compound & symmetry & functional & volume per atom [Å^3/atom] \\
\hline
IrPd3Zn4 & P4/mmm & r²SCAN+SOC & 13.8 \\
Pt2CuIn & #139 & PET-OMat-S (machine-learned potential) & 15.8 \\